Calculated properties

extra O atom at an interstitial site near the amorphous Al₂O₃/amorphous In₃GaZn₂O₈ interface, located 5.6 Å inside the amorphous Al₂O₃ layer from interface 1, coordinated by 1 Al + 1 O at charge 0 and by 3 Al at charge -2, Fermi level set to the amorphous In₃GaZn₂O₈ VBM, chemical potential from the O₂ molecule by HISS (remark: one site in one model; the defect moves or rebonds away from this site; its depth differs with its charge; not checked against measurements) -> formation energy (q = -1) 3.71 eV
adsorbed SiH₂I on the silicon-terminated (101̄2) surface of TaSi₂ already bearing 3.9 N(CH₃)₂ per square nanometer, periodic surface cell of 1.53 square nanometres by optB88-vdW//rev-vdW-DF2 (remark: the same calculation in rev-vdW-DF2 missed its lab check on clean surfaces; the surface itself rearranges; the layer rearranges into a higher form than its reference, and a lower one may exist; an adsorbed state may be short-lived) -> E_f [SiH₄(g)/HI(g)/H₂(g) reference] -1.09 eV, adsorption energy relative to that on the clean surface (positive = destabilized) 0.65 eV
Al(CH3)2Cp adsorbed on Al-terminated D023-ZrAl3(110) by r2SCAN+rVV10//rev-vdW-DF2 (remark: the same calculation in rev-vdW-DF2 missed its lab check; some starts fell apart, so it may be short-lived) -> formation energy (against Al(CH3)2Cp(g)) -1.59 eV, E_form (ref. Al(s), CH₄(g), H₂(g)) 6.30 eV
extra Cu atom at an interstitial site near the amorphous HfO₂/amorphous InGaZn₄O₇ interface, 1.7 Å into the amorphous InGaZn4O7 from interface 2, bonded to 4 O at charge +3, bonded to 3 O + 2 Zn at charge +1, Fermi level at the VBM of amorphous InGaZn4O7, against fcc Cu by hybrid DFT (HSE06) (remark: one site in one model; includes a wider rearrangement of the stack; the defect moves or rebonds away from this site; its depth differs with its charge; a hybrid's energy for a metal is a doubtful reference; not checked against measurements) -> formation energy (q = +2) -3.54 eV
CHCHCCHCHC_ads on rhodium (100) by rev-vdW-DF2 (remark: this method missed its lab check) -> formation energy (reference species: CH₄(g), H₂(g)) 5.09 eV
CH₃CH₂CH_ads on iridium (100) by RPBE//rev-vdW-DF2 (remark: the same calculation in rev-vdW-DF2 missed its lab check) -> formation energy (reference species: CH₄(g), H₂(g)) 2.34 eV
adsorbed C₂H₅ on Mo(110) with preadsorbed (CH₃)₃CN at 2.9 per nm², periodic surface cell of 1.75 square nanometres by optB88-vdW//rev-vdW-DF2 (remark: the same calculation in rev-vdW-DF2 missed its lab check on clean surfaces) -> formation energy (reference species: CH₄(g), H₂(g)) 0.76 eV
a C vacancy near the interface of SiO2 on 4H-SiC(11-20), 0.7 Å into the 4H-SiC from interface 1, at a site bonded to 4 Si, Fermi level at the VBM of 4H-SiC, against graphite by HISS (remark: one site in one model; includes a wider rearrangement of the stack; not checked against measurements) -> formation energy (q = +1) 0.89 eV, formation energy (q = -1) 6.10 eV, formation energy (q = -2) 9.55 eV